First-principles data

formula  space group  system  theory  remark  result
SiSn  P-6m2  +1% biaxial strain in the (0001) plane  r2SCAN  -  E_strain 2.610 meV per atom; avg. in-plane stress (+ = tension) 1.520 GPa
γ-germanium nitride  -  ε_[111] = +1.5%, uniaxial  PET-OMat-S (machine-learned potential)  -  E_strain 3.334 meV per atom; applied uniaxial stress (σ > 0 for tension) 6.951 GPa
orthorhombic LiSb3O4Cl2  Amm2, #38  +1% (100) biaxial strain  PBEsol  -  E_strain 1.361 meV per atom; avg. in-plane stress (+ = tension) 1.309 GPa
BaPbBO3Br  P3  +1.2% biaxial strain in the (0001) plane  r2SCAN-L  -  E_strain 1.123 meV per atom; avg. in-plane stress (+ = tension) 0.947 GPa
rhombohedral Ba2SrW2O9  R-3m, #166  shear strain of +2.25% between the [1-100] and [0001] directions  PBEsol  -  E_strain 1.193 meV per atom; τ 1.268 GPa
orthorhombic Sc3NiCu2  Cmmm, #65  +3% biaxial (001) strain at constant perpendicular cell length  r2SCAN  doubtful: two programs disagree under PBEsol  E_strain 19.86 meV per atom
hcp Mg  P63/mmc  -3.6% uniaxial strain along [11-20], other dimensions held  AM05  doubtful  E_strain 6.330 meV per atom
tetragonal strontium molybdate  -  -0.75% (001) biaxial strain  r2SCAN  -  E_strain 0.764 meV per atom; avg. in-plane stress (+ = tension) -1.133 GPa